DFT results

## nitrided SiO₂ on the (0001) and (000-1) faces of 4H-SiC, added Al atom (bonded to 3 C at 1.91 to 1.92 Å; 3.5 Å into the 4H-SiC from the interface at the Si face (0001) of 4H-SiC) at Al on Si's site with added H (charge 0; 1.5 Å into the 4H-SiC from the interface at the Si face (0001) of 4H-SiC) in a stack
r²SCAN ΔSCF on HSE06 geometries results
remark: atoms' shifts narrowly missed their lab check; one small model of the interface
core-level Al 2p binding energy (from the valence band maximum of 4H-SiC, calibrated to one measured line): 72.37 eV

## MoC (molybdenum carbide) in P-6m2, vacancy-mediated migration of zirconium, substitutional on the Mo site, paired with a Mo vacancy, chemical potentials limited by the elemental phases or spontaneous vacancy formation, competing compounds neglected
r2SCAN results
remark: this method missed its lab check; diffusion in real samples may be far faster
activation energy of diffusion with equilibrium vacancies (Mo-rich): 8.48 eV
activation energy of diffusion with equilibrium vacancies (C-rich): 8.05 eV

## reaction Rh(EtCp)(chd)* → Rh(cyclo[CH2CHCHCHCHCH])(EtCp)* + H* on Rh(111) precovered with 10.2 H per nm², 1.57 nm² cell, chd: 1,3-cyclohexadiene
harmonic transition-state theory on rev-vdW-DF2 results
remark: this method missed its lab check on clean surfaces' barriers; may be too fast, as any rise to the separated fragments isn't counted
log10 of the forward rate constant in s⁻¹ (200 °C): 6.7
log10 of the forward rate constant in s⁻¹ (300 °C): 7.8
log10 of the forward rate constant in s⁻¹ (400 °C): 8.6

## amorphous gallium-zinc oxide (1:2 Ga:Zn), mean spectrum of 8 random O atoms, no defects, quench #7, broadening = 1 eV, energy calibrated to expt. ZnO peak
LAK with a full core hole on r²SCAN geometries results
remark: such values missed their lab check; a learned potential made the glass
onset of the O K-edge absorption (where the cross-section reaches 0.25 Mb): 532.28 eV
centroid of the O K-edge absorption (over 528 to 548 eV): 538.63 eV
peak energy of the O K-edge absorption (the only peak): 534.8 eV

## isolated Mn atom on the clean (10-10) surface of wurtzite-phase ZnO
PBEsol results
remark: the same calculation in r2SCAN+rVV10 missed its lab check on metal adatoms; the adatom is metastable, as it's lower once it enters or rearranges the surface
adsorption energy from the free atom (negative if bound): -2.579 eV

## CoAl in Pm-3m, in uniaxial strain normal to (110), lateral lattice held
r2SCAN results
remark: run without spin, though a magnetic state lies lower at the highest stress; past the first instability in r2SCAN
volume change (at 15% tensile strain): 15.0 %
volume change (at 18% tensile strain): 18.0 %
volume change (at 21% tensile strain): 21.0 %
volume change (at 24% tensile strain): 24.0 %
volume change (at 27% tensile strain): 27.0 %
volume change (at 30% tensile strain): 30.0 %

## reaction CH4* → CH3* + H* on Si-terminated tetragonal MoSi2(112) precovered with 6.5 CH3 per nm², slab area 1.24 × 10⁻¹⁴ cm² per cell
harmonic transition-state theory on optB88-vdW//rev-vdW-DF2 results
remark: the same calculation in rev-vdW-DF2 missed its lab check on clean surfaces' barriers; the layer has a lower arrangement that the search missed; the surface itself rearranges; may include a further rebuilding of the surface
log10 of the reaction probability per collision from the gas (300 °C, if the layer doesn't block it): -18.7

## slab model of the orthorhombic Pca21 Hf₀.₅Zr₀.₅O₂ (101) surface (free-standing, 8 cation layers), polar axis along c, alternating Hf and Zr planes, 2 OH⁻ adsorbed on the positive surface and 2 H⁺ on the negative surface per 37 Å² cell
r²SCAN on r²SCAN+rVV10 geometries results
remark: not checked against measurements; includes the effect of the field from its faces' net charge; the bare film is only metastable; it may have no barrier to the lower form; only metastable
energy change from the bare film (per pair of charges put on the faces, taking up H2O, negative if favorable): -1.827 eV

## alpha-quartz SiO₂ in P3₂21, carbon–sulfur defect pair (C_O–S_O), charge-state-specific ground-state geometry
DD-r²SCAN results
remark: the supercell may bias an open shell's anisotropy; not checked against measurements
slope of the formation energy with tensile biaxial strain in the (001) plane (charge +1, Fermi level at the valence band top): 19 meV/%
slope of the formation energy with tensile strain under uniaxial stress along [100] (charge +1, Fermi level at the valence band top, minimum over orientations): -42 meV/%
slope of the formation energy with tensile strain under uniaxial stress along [100] (charge +1, Fermi level at the valence band top, maximum over orientations): 38 meV/%

## polar Pca2_1 ZrO₂(111) slab between the (0001) faces of two ruthenium electrodes shorted together, 6 cation planes thick, hcp Ru strained to fit the film, abrupt single-domain model, polarization counted from cubic fluorite, with 1/2 O removed and 1/2 N added for each outermost cation at its top interface, polarized toward the top interface
LDA on r²SCAN+rVV10 geometries results
remark: not checked against measurements
out-of-plane electric field in the film (negative if it opposes the polarization): -0.7 MV/cm

## amorphous Ga₂O₃ (a-Ga₂O₃), Ga atom (with a share of the trapped electrons; neighbours O at 1.88, 1.97, 2.08 and 2.08 Å; nearest metal Ga at 2.54 Å; 1.65 Å from the defect) at an O vacancy (charge 0; the missing O was bonded to 3 Ga; nearest metals Ga at 1.4 Å, Ga at 1.7 Å, Ga at 2.3 Å, Ga at 3.0 Å and Ga at 3.6 Å)
r2SCAN results
remark: not checked against measurements; a learned potential made the glass; with the core hole its sign may differ
initial-state Ga 1s binding-energy shift (relative to its element's mean in the defect-free film): -0.12 eV
initial-state Ga 1s binding-energy shift (relative to the same atom without the defect): 0.16 eV

## amorphous In-Ga-Zn oxide (In:Ga:Zn = 3:1:2), In atom (neighbours O at 2.13, 2.16, 2.16, 2.24, 2.27 and 2.28 Å; nearest metal Ga at 2.94 Å; 1.95 Å from the defect) at an O vacancy (charge +2; the missing O was bonded to 2 In, 1 Ga and 1 Zn; nearest metals In at 1.9 Å, Ga at 2.0 Å, In at 2.6 Å, In at 2.9 Å and Zn at 3.2 Å)
r2SCAN results
remark: not checked against measurements; a learned potential made the glass; includes a lasting rearrangement of the glass; without the cell's charged background, about 0.2 eV higher per unit of positive charge; with the core hole its sign may differ
initial-state In 1s binding-energy shift (relative to its element's mean in the defect-free film): 0.23 eV
initial-state In 1s binding-energy shift (relative to the same atom without the defect): 0.48 eV

## amorphous In-Ga oxide (In:Ga = 2:1), O atom (bonded to 2 In and 1 Ga; 3.73 Å from the defect) at interstitial H (charge -1; as a hydroxyl; nearest metals In at 2.6 Å, In at 2.8 Å, In at 2.8 Å, In at 2.8 Å and Ga at 2.8 Å)
LAK on r²SCAN geometries results
remark: such values missed their lab check; a learned potential made the glass; metals trap two of the electrons, and in HSE06 such forms are almost never as stable as charge +1; includes a lasting rearrangement of the glass
quadrupole coupling C_Q of ¹⁷O: 5.17 MHz

## Si2CN4 in Aea2, W on C's site
r²SCAN with HSE06 band edges results
remark: spin-orbit coupling matters here, and is left out; less sure for a partly filled d or f shell; the host's gap may be too narrow
transition level above valence band (-1/-2): 3.86 eV
transition level below conduction band (-1/-2): 1.92 eV

## gaseous LaCp2H, name: bis(cyclopentadienyl)hydridolanthanum
PBE0-D3(BJ)//ωB97X-D3(BJ) results
remark: not checked against measurements
vertical ionization energy: 7.62 eV
adiabatic ionization energy (the cation is rearranged): 6.32 eV
vertical electron affinity: 0.43 eV
adiabatic electron affinity: 0.54 eV
anion vertical detachment energy: 0.54 eV

## Ir-site Mg at the [1-10] symmetric tilt Σ3 (112) grain boundary in CsCl-type IrAl, 1 solute atom per 0.88 nm²
PBEsol results
remark: not checked against measurements
segregation energy from a substitutional site in bulk IrAl (negative if bound) (most stable site): -0.83 eV

## regular Si-Si bond with added 2 H near the interface of SiO2 on relaxed Si0.25Ge0.75(001), depth in Si₀.₂₅Ge₀.₇₅ = 0.7 Å, relative to interface 2
HSE06 results
remark: one site in one model; not checked against measurements
passivation reaction energy (negative if exothermic) exchanging atoms with H2 molecules (Fermi level at mid-gap of Si0.25Ge0.75): -0.04 eV

## wurtzite AlN, calcium–scandium defect pair (Ca_Al–Sc_Al), charge 0, spin 1/2, about C1 symmetry, nucleus: Al with 4 N at 1.85 to 1.93 Å, 1.93 Å from the atom with the most spin
PBEsol on HSE06 geometries results
quadrupole coupling eQVzz/h of ²⁷Al: 8.33 MHz
net spin on the atom (in its Voronoi cell): 0.002 electrons

## short-circuited CoSi₂/o-Hf₀.₅Zr₀.₅O₂/CoSi₂ heterostructure (polar Pca2_1 phase, Si-terminated electrodes, all layers (001)-oriented), 8 cation planes thick, ordered alloy, fluorite-type CoSi2 strained to fit the film, abrupt single-domain model, polarization counted from cubic fluorite, with 1/2 O removed and 1/2 N added for each outermost cation at its top interface, polarized away from the top interface
TASK on r²SCAN+rVV10 geometries results
remark: the same calculation in HSE06 missed its lab check; the electrode is strained by up to 5.1%
electron barrier (interface that the polarization points away from): 1.89 eV
electron barrier (interface that the polarization points toward): 1.90 eV
hole barrier (interface that the polarization points away from): 3.42 eV
hole barrier (interface that the polarization points toward): 3.41 eV

## BH₃* on I-precovered Mo(110), 6.2 I nm⁻², slab area 1.12 × 10⁻¹⁴ cm² per cell
rev-vdW-DF2 results
net Bader charge on the adsorbate: -0.68 e
work function change on adsorption: 0.04 eV
highest harmonic wavenumber of the adsorbate: 2502 cm-1

## Cu_4 on TiN(111):F, with F in all sites of the next N layer, most favorable adsorption geometry found, cluster unreacted with the surface
r²SCAN+rVV10 results
remark: this method missed its lab check; the intact adatom is only metastable; an idealized termination
binding energy per atom against isolated adatoms (positive if bound): 1.67 eV
energy to detach one atom as an isolated adatom: 2.29 eV

## interstitial O near the interface of amorphous SiO2 on amorphous InGaZnO4, 1.8 Å into the amorphous SiO2 from interface 1, bonded to 2 Si at charge +2, bonded to 2 Si at charge -2
HISS results
remark: one site in one model; a metastable level in HSE06; the same calculation in HSE06 missed its lab check
transition level above valence band of amorphous InGaZnO4 (0/-1): 2.77 eV
transition level above valence band of amorphous InGaZnO4 (-1/-2): 2.71 eV

## pristine iridium (111) substrate, surface Ir atom (bonded to 9 Ir, and to W of the adsorbate; 0.3 Å above the adsorbate-free surface's top heavy atom) beside intact adsorbed WCl6, adsorbate coverage of 0.98 per nm²
r²SCAN ΔSCF on r²SCAN+rVV10 geometries results
remark: its lab check passed, but had no case like this; at best metastable, as a reacted form is lower
core-level Ir 4f7/2 binding energy (from the Fermi level, calibrated to one measured line): 60.80 eV
core-level Ir 4f7/2 binding-energy shift (relative to the substrate's own line): -0.01 eV
initial-state part of the Ir 4f7/2 shift (relative to the substrate's own line): -0.31 eV
final-state (screening) part of the Ir 4f7/2 shift (relative to the substrate's own line): 0.30 eV

## ZrSSe/SnSe₂ heterobilayer (top/bottom) in AbC/AcB stacking, upper layer S-Zr-Se bottom to top, sites labeled bottom to top, uppercase for anions and lowercase for cations, strained to the same lattice parameter
rev-vdW-DF2 with spin-orbit coupling results
remark: not checked against measurements
valence band maximum relative to the vacuum above (at Γ): -5.976 eV
share of the valence band maximum on layer 1 from the bottom: 80 %
share of the valence band maximum on layer 2 from the bottom: 20 %
conduction band minimum relative to the vacuum above (at M): -5.483 eV
share of the conduction band minimum on layer 1 from the bottom: 63 %
share of the conduction band minimum on layer 2 from the bottom: 37 %

## Cu(cyclo[CH2CH2CHCHCH2CHCHCH]) adsorbed on Al/Cu-terminated η2-CuAl(001) (axes b < c < a)
rev-vdW-DF2 results
shortest bond from adsorbate Cu to surface Al: 2.41 Å
shortest bond from adsorbate Cu to surface Cu: 2.44 Å
shortest bond from adsorbate C to surface Al: 2.13 Å
Cu-C bond length within the adsorbate: 2.13 Å
longest C-C bond length within the adsorbate: 1.54 Å

## gas-phase reaction MoO(NH₂)Cl₃ + NH₃ → MoO(NH₂)₂Cl₂ + HCl
ωB97X-D3(BJ) results
Mo-N distance (new bond in the first product): 1.91 Å
Mo-N Mayer bond order (new bond in the first product): 1.24
Hirshfeld charge on the Mo in the first product: 0.86 e
H-Cl distance (new bond in the second product): 1.28 Å
H-Cl Mayer bond order (new bond in the second product): 0.99

## reaction Ni(CO)4* → Ni(CO)3* + CO* on Ni-terminated δ-Ni2Si(100) (axes b < a < c) precovered with 13.4 Si per nm², slab area 1.05 × 10⁻¹⁴ cm² per cell
harmonic transition-state theory on rev-vdW-DF2 results
remark: this method missed its lab check on clean surfaces' barriers; the surface itself rearranges; may be too fast, as any rise to the separated fragments isn't counted
log10 of the forward rate constant in s⁻¹ (200 °C): 7.7
log10 of the forward rate constant in s⁻¹ (300 °C): 8.6
log10 of the forward rate constant in s⁻¹ (400 °C): 9.2

## diamond-cubic Ge in Fd-3m, Si on Ge's site next to interstitial F, in its lowest form at each charge
r2SCAN results
lowest principal value of the elastic dipole (positive if it expands the crystal) (charge +1, Fermi level at the valence band top): 3.0 eV
middle principal value of the elastic dipole (positive if it expands the crystal) (charge +1, Fermi level at the valence band top): 3.0 eV
highest principal value of the elastic dipole (positive if it expands the crystal) (charge +1, Fermi level at the valence band top): 14.7 eV

## InAl₃As₄ (indium aluminum arsenide) in P-43m, rhodium at the indium position, chemically ordered alloy
r2SCAN results
remark: this charge state isn't settled
distance from the Rh atom to its nearest neighbour, As (charge 0): 2.44 Å
displacement of the Rh atom from the lattice site (charge 0): 0.01 Å

## oxalic acid cleavage of the Al-N bond in Al(OH)₂(H₂O)-NHAl(OH)₂(H₂O), a cluster model of AlN, in aqueous solution, 3 additional explicit water molecules, 1 M etchant, pathway in which the metal first binds the incoming group
ωB97M-V/SMD//B3LYP-D4 results
remark: this method missed its lab check; no saddle was found, so a constrained structure stands in for it; includes the metal's uptake of water; the metal may hold too few waters; forms with a further bridge, which can be much lower, were left out
Gibbs energy of the second transition state relative to the separated reactants (Al-O forms, 25 °C): -32.3 kJ/mol

## AlCl₃ on Al/Rh-terminated RhAl(110) in the presence of preadsorbed PF₃ (3.0 × 10¹⁴ cm⁻²), slab area 1.01 × 10⁻¹⁴ cm² per cell
RPBE//rev-vdW-DF2 results
remark: the same calculation in rev-vdW-DF2 missed its lab check on clean surfaces; it may split as it lands
change in adsorption energy from the clean surface (positive if weaker): 0.49 eV

## gallium ad-atom on a single freestanding sheet of 2H-phase MoS₂
dielectric-dependent range-separated hybrid r²SCAN results
most stable charge with Fermi level in mid gap: 1 e
highest stable charge: 1 e
lowest stable charge: 0.00 e